Simulation summary

CaCuP in P63/mmc, +1% biaxial strain in the (0001) plane, other dimensions held by DFT (r2SCAN) => strain energy per atom 2.341 meV/atom, average in-plane normal stress (+ tensile, − compressive) 2.303 GPa
tetragonal Hf2 O9 Sr3 Zr1 in P4/mmm, -1.5% biaxial strain parallel to (110) by DFT (PBEsol) => strain energy per atom 6.887 meV/atom, average in-plane normal stress (+ tensile, − compressive) -5.238 GPa
Mg3Pb5S7Se in R3m, +1.6% biaxial strain in the (0001) plane by DFT (r2SCAN) => strain energy per atom 3.521 meV/atom, average in-plane normal stress (+ tensile, − compressive) 1.526 GPa
high quartz (silicon(IV) oxide), -1% biaxial strain parallel to (10-10) by DFT (r2SCAN) => strain energy per atom 2.131 meV/atom, average in-plane normal stress (+ tensile, − compressive) -2.242 GPa